Computed values

When Cr3P [Pm-3n] is calculated with GGA-PBE, the density ρ is 7.01 g/cm³, the energy above the convex hull of competing phases is -49 meV per atom, the E_coh is 4.31 eV/atom and the DOS at the Fermi level is 0.73 per eV per atom. In the lab, Cr3P (tetragonal, I-4) shows a density of 6.2 g/cm³.
We ran r2SCAN+rVV10 on lithium yttrium bromide [C2, no. 5] and found that its density ρ is 3.82 g/cm³, its energy above the convex hull of competing phases is 3 meV per atom and its E_coh is 3.70 eV/atom.
We ran r2SCAN+U on potassium hexafluoronickelate(III) [R-3m, no. 166] and found that its density ρ is 2.83 g/cm³.
When YPaO4 [C2/m] is calculated with r²SCAN, the density ρ is 8.23 g/cm³, the energy above the convex hull of competing phases is -153 meV per atom and the E_coh is 7.66 eV/atom.
We ran GGA-PBE on Eu2CoGa6 [Fm-3m] and found that its density ρ is 7.57 g/cm³, its energy above the convex hull of competing phases is 6 meV per atom, its E_coh is 3.21 eV/atom and its DOS at the Fermi level is 0.67 per eV per atom.
When La2MgNiO6 [C2/m] is calculated with r2SCAN+U, the density ρ is 6.65 g/cm³ and the energy above the convex hull of competing phases is -9 meV per atom.
When Ga4 Ir2 Pt2 Y3 [Immm, no. 71] is calculated with GGA-PBE, the density ρ is 10.44 g/cm³, the energy above the convex hull of competing phases is 15 meV per atom, the E_coh is 5.34 eV/atom and the DOS at the Fermi level is 0.52 per eV per atom.
When Hf1 O6 Ta2 V1 [P-1, no. 2] is calculated with GGA-PBE, the density ρ is 8.41 g/cm³, the energy above the convex hull of competing phases is 31 meV per atom and the E_coh is 7.29 eV/atom.